compound, symmetry, case, functional, remark, result
Zr2Rh2Ag(100) surface, "P4/mbm, tetragonal", 3.7 Å thick, r2SCAN+SOC, doubtful, electronic density of states near the Fermi level (within about 0.2 eV) 0.713 states/eV per atom
Rh4PtGa5, "P4/mmm, tetragonal", -, HSE06, -, electronic density of states near the Fermi level (within about 0.2 eV) 0.246 states/eV per atom
WB4, "P6_3/mmc, hexagonal", -, r2SCAN+SOC, -, electronic density of states near the Fermi level (within about 0.2 eV) 0.093 states/eV per atom
Nb6Mo5Ge(001) surface, "Immm, orthorhombic", 20.3 Å thick, r2SCAN+SOC, -, electronic density of states near the Fermi level (within about 0.2 eV) 0.696 states/eV per atom
Sc4InC2S, "P-6m2, hexagonal", -, r2SCAN, -, electronic density of states near the Fermi level (within about 0.2 eV) 0.260 states/eV per atom
RuPtNi3Al5, P4mm, -, r2SCAN, -, electronic density of states near the Fermi level (within about 0.2 eV) 0.404 states/eV per atom
ordered NbAs0.5P0.5(010) surface, "Imm2, orthorhombic", 15.3 Å thick, PBEsol, -, electronic density of states near the Fermi level (within about 0.2 eV) 0.475 states/eV per atom
Hf6CuAs2, P-62m, -, r2SCAN+SOC, -, electronic density of states near the Fermi level (within about 0.2 eV) 0.645 states/eV per atom
Sc5Rh4Sn(110) surface, "P4/mmm, tetragonal", 8.9 Å thick, r2SCAN, -, electronic density of states near the Fermi level (within about 0.2 eV) 0.688 states/eV per atom
Y6In3O2(101) surface, "I4/mmm, tetragonal", 13.7 Å thick, r2SCAN+rVV10, -, electronic density of states near the Fermi level (within about 0.2 eV) 0.588 states/eV per atom
TaSn2(0001) surface, "P6_422, hexagonal", 14.8 Å thick, PBEsol, -, electronic density of states near the Fermi level (within about 0.2 eV) 0.810 states/eV per atom
Mo2IrNiGe2, P-4m2, -, PBEsol, -, electronic density of states near the Fermi level (within about 0.2 eV) 1.101 states/eV per atom
MnSnS4, P2/m, -, r2SCAN+rVV10, -, electronic density of states near the Fermi level (within about 0.2 eV) 0.084 states/eV per atom; degree of spin polarisation around EF 8.60 %; maximum local spin moment 3.279 Bohr magnetons
CaLaZn, "I4mm, tetragonal", -, r2SCAN, -, electronic density of states near the Fermi level (within about 0.2 eV) 0.844 states/eV per atom; average band velocity magnitude at EF 2.890 10⁵ m/s
Ni2CuAl5(11-20) surface, "R3m, rhombohedral", 6.9 Å thick, HSE06, -, electronic density of states near the Fermi level (within about 0.2 eV) 0.376 states/eV per atom
Sc2Cr2CSi2, "C2/m, monoclinic", -, HISS, -, electronic density of states near the Fermi level (within about 0.2 eV) 0.186 states/eV per atom